Calculated properties

When a neutral Ga vacancy in LaY2Ga6 (P-31m) (27-atom cell) is calculated with r²SCAN, the mean density of states in a window of roughly ±0.4 eV centred on E_F is 0.489 states/eV per atom.

When a (001) slab of ordered Mg0.2Cd0.8O (I4/m) (6.9-Å-thick slab) is calculated with HSE, the surface formation energy is 0.64 J/m².

We ran r²SCAN on Ti5Co3 (P63/mcm) and found that its mean density of states in a window of roughly ±0.4 eV centred on E_F is 1.062 states/eV per atom.

We ran r²SCAN on Cu2CdGeSTe3 (Cm) (remark: doubtful: the gap is so narrow that the bands may be inverted) and found that its direction-averaged hole mass m_h (harmonic mean) is 0.156 m0.

When SrCaSeS3 (Aem2) is calculated with r²SCAN, the average volume per atom is 23.4 A^3/atom.

When La5Se4S (I4/mmm) is calculated with GGA-PBEsol, the enthalpy of formation is -2.07 eV/atom.

We ran optPBE-vdW on a Cd_Mg center in Mg2PdAu6 (C2/m) (1/8 substitution) and found that its mean density of states in a window of roughly ±0.4 eV centred on E_F is 0.293 states/eV per atom.

We ran HSE on the (110) surface of CrRh (P4/mmm) (11.1 Å film) and found that its mean density of states in a window of roughly ±0.2 eV centred on E_F is 0.553 states/eV per atom, its spin polarization around the Fermi energy is 61.03 % and its largest on-site spin moment is 3.891 μB.

We ran mBEEF on Ga3BN2As2 (Cm) and found that its mean density of states in a window of roughly ±0.4 eV centred on E_F is 0.050 states/eV per atom.

When a Ge_As center (site 2 of 2) in a sheet of diarsenic trioxide (1/8 substitution) is calculated with HISS (remark: doubtful), the valence band maximum below the vacuum level is 6.95 eV.

When a Fe_Ir center in IrGaAl4 (Fddd) (1/4 substitution) is calculated with vdW-DF2 (remark: doubtful: it includes the strain energy of another functional's geometry), the substitutional energy is 2.24 eV.

We ran HSE on a (010) slab of CuFe2S3 (Pnma) (9.6-Å-thick slab) (remark: doubtful) and found that its computed smallest valence-to-conduction band gap at the same k-point is 0.965 eV.

When a (001) slab of lithium superoxide (Pbca) (11.0-Å-thick slab) is calculated with SCAN, the computed E_gap is 0.58 eV.

When a (101) slab of PtAl4Ge (P4/mmm) (13.8-Å-thick slab) is calculated with MS1, the work function Φ is 3.93 eV.

When PNO (P32) is calculated with GW (G0W0 from r²SCAN), the computed max. energy gap near E_F is 7.990 eV and the computed energy gap between occupied and unoccupied states is 7.990 eV.

We ran HISS+SOC on a (110) slab of RuOsTe4 (P2/m) (9.6-Å-thick slab) and found that its valence band maximum below the vacuum level is 5.18 eV.

When a neutral H_i center in TiMnO4 (Cccm) (36-site supercell, all Δμ = 0 relative to the elemental phases) is calculated with r²SCAN, the energy of formation is 1.91 eV.

When a (110) film of MoCr (about 10 Å thick, with Fe for the outermost Cr) is calculated with GGA-PBEsol, the work function Φ is 4.54 eV.

When the (100) surface of SrAu3Si2 (C2/m) (14.6 Å film) is calculated with rev-vdW-DF2, the work function Φ is 3.99 eV.

When a neutral Si_Ge center (site 2 of 5) in Ge5Si4C (Imm2) (simulation box of 50 atoms) is calculated with HISS (remark: doubtful: the average over energy may be far from the value at the Fermi level itself, and can even change the other way), the mean density of states in a window of roughly ±0.4 eV centred on E_F is 0.009 states/eV per atom.

When the (010) surface of MnPdTe4 (C2/m) (6.0 Å film) is calculated with MACE-MPA-0 (machine-learned potential), the surface formation energy is 0.46 J/m².

We ran CAM-B3LYP on BaMgLaBiO5 (Imm2) (remark: doubtful: it includes the strain energy of another functional's geometry) and found that its excess enthalpy over a mechanical mixture of Immm BaMgLa2O5 and Immm BaMgBi2O5 is -8.021 meV atom⁻¹.

When LaIrRhAs2 (P4/nmm) is calculated with MACE-MPA-0 (machine-learned potential), the lowest zone-center optical phonon frequency (negative if imaginary) is 51.01 cm-1.

We ran r²SCAN on a neutral Zn_Sr center (7-fold site) in Sr3Zn3Al (P-1) (simulation box of 28 atoms) and found that its mean density of states in a window of roughly ±0.4 eV centred on E_F is 0.611 states/eV per atom.

When a (010) slab of Hf5TaC6 (C2/m) (4.9-Å-thick slab) is calculated with HSEsol, the computed E_gap is 0.00 eV.

When a neutral H_i center in Ga9NAs8 (P31m) (36-site supercell, all Δμ = 0 relative to the elemental phases) is calculated with HSE (remark: doubtful: it includes the strain energy of another functional's geometry), the energy of formation is 0.64 eV.

We ran BEEF-vdW on a (10-10)-cut slab of Fe6Co5Ni (film thickness ~10 Å, {211}-oriented with respect to the parent cubic axes, Pt in place of the outermost Fe) and found that its mean density of states in a window of roughly ±0.2 eV centred on E_F is 0.862 states/eV per atom, its spin polarization around the Fermi energy is -67.40 % and its largest on-site spin moment is 2.838 μB.

We ran OFR2 on a neutral Ti_Sn center in Ti4AlSnC2 (P-6m2) (simulation box of 32 atoms) and found that its mean density of states in a window of roughly ±0.4 eV centred on E_F is 0.544 states/eV per atom.

We ran rev-vdW-DF2 on BiSb5Se9 (P31m) and found that its average volume per atom is 28.2 A^3/atom.

We ran r²SCAN on a neutral Br_Cl center in Cs3ClBr2 (P-3m1) (24-site supercell, all Δμ = 0 relative to the elemental phases) and found that its energy of formation is 0.28 eV.

We ran r²SCAN on a W_Al center in Ti3AlC (R-3m) (1/7 substitution) and found that its mean density of states in a window of roughly ±0.4 eV centred on E_F is 0.564 states/eV per atom.

We ran GGA-PBEsol on the (11-20) surface of CrTi2ZrN4 (R3m) (6.1 Å film) (remark: doubtful: the result may have an error that comes from the set-up or the analysis) and found that its largest on-site spin moment is 2.126 μB.